1. the reaction Rh(C2H4)(Cp)* → Rh(Cp)* + C2H4* on Rh(100): harmonic transition-state theory on rev-vdW-DF2 (remark: this method missed its lab check on barriers; a bond is so stretched that an adsorbate may be little more than its pieces; a pose with a barely broken bond is lower; the barrier may be far too high, as the path may not begin at the reactant's lowest pose) base-10 logarithm of the forward reaction rate constant in s⁻¹ at 200 °C 6.0, base-10 logarithm of the forward reaction rate constant in s⁻¹ at 300 °C 7.2, base-10 logarithm of the forward reaction rate constant in s⁻¹ at 400 °C 8.0
2. reaction Ru(dmpd)2* + O* → Ru(dmpd)* + CH3C(CH2)CHC(CH2)(CH3)O* on Ru(10-15) precovered with 5.9 O per nm², 1.69 nm² cell, dmpd: 2,4-dimethylpentadienyl: harmonic transition-state theory on optB88-vdW//rev-vdW-DF2 (remark: the same calculation in rev-vdW-DF2 missed its lab check on clean surfaces' barriers; the layer rearranges into a higher form than its reference, and a lower one may exist; the search may have missed a lower arrangement of the layer; DFT didn't follow the whole path; may be too fast, as any rise to the separated fragments isn't counted) common logarithm of the rate constant of the forward reaction in s⁻¹ per site, at 200 °C and unit coverages 0.3, common logarithm of the rate constant of the forward reaction in s⁻¹ per site, at 300 °C and unit coverages 2.9, common logarithm of the rate constant of the forward reaction in s⁻¹ per site, at 400 °C and unit coverages 4.6
3. dissociation of adsorbed Ir(cyclo[CCHCHCHCH])(CO)<sub>2</sub> into Ir(CO)<sub>2</sub>* and cyclo[CCHCHCHCH]* on Ir(211): harmonic transition-state theory on rev-vdW-DF2 (remark: this method missed its lab check on barriers; an adsorbate's ring lies on the surface, and has nearly left its metal; no saddle, and the path may rise further) base-10 logarithm of the forward reaction rate constant in s⁻¹ at 200 °C 7.4, base-10 logarithm of the forward reaction rate constant in s⁻¹ at 300 °C 8.3, base-10 logarithm of the forward reaction rate constant in s⁻¹ at 400 °C 8.9
4. elementary step N<sub>2</sub>H<sub>4</sub>* → NH<sub>2</sub>NH* + H* on CH<sub>2</sub>CHCH<sub>2</sub>-covered Mo(321) with 2.7 preadsorbed CH<sub>2</sub>CHCH<sub>2</sub> per nm², simulation cell of 1.11 nm² in the surface plane: harmonic transition-state theory on r²SCAN+rVV10//rev-vdW-DF2 (remark: the same calculation in rev-vdW-DF2 missed its lab check on clean surfaces' barriers; the layer rearranges into a higher form than its reference, and a lower one may exist) base-10 logarithm of the forward reaction rate constant in s⁻¹ at 200 °C 9.6, base-10 logarithm of the forward reaction rate constant in s⁻¹ at 300 °C 10.1, base-10 logarithm of the forward reaction rate constant in s⁻¹ at 400 °C 10.5